DFT results

[DFT-HSE06] antiperovskite Sc3InN (space group Pm-3m), Li substituting for In, 1 in 8 (remark: doubtful: it includes the strain energy of another functional's geometry): ΔE_sub = 2.06 eV
[DFT-PBEsol] Zn2CdHgTe4 (space group I-42m): average volume per atom = 31.0 Å^3/atom
[DFT-PBEsol] roquesite (CuInS₂), Hf_Cu defect, 1 in 8: ΔE_sub = 0.94 eV
[SevenNet-0 (machine-learned potential)] LiCaGaF₆ (space group P312, trigonal), Oᵢ[0] defect, 27-atom cell, from the pure elements: E_form = 2.62 eV
[DFT-r2SCAN] La₂Pt₂Sn (space group P2/m, monoclinic): N(E) within ~0.4 eV of E_F = 0.563 states/eV per atom
[optB88-vdW] Ba8AgAs5 (space group I-4): computed max. energy gap near E_F = 1.002 eV, computed E_LUMO − E_HOMO = 1.002 eV
[B1WC] Sr₃Bi₂ (space group R3̄, rhombohedral), Te_Bi defect, 16.7% Te (remark: doubtful: the moment doesn't fit the electron count, so bands are partly filled on this k-mesh): total magnetization of the cell = 0.750 μB, highest spin moment of any atom = 0.020 μB
[DFT-PBEsol] GaBiTe₂(101̄0) slab (space group R3̄m, rhombohedral), 5.1 Å film: specific surface energy = 0.36 J/m^2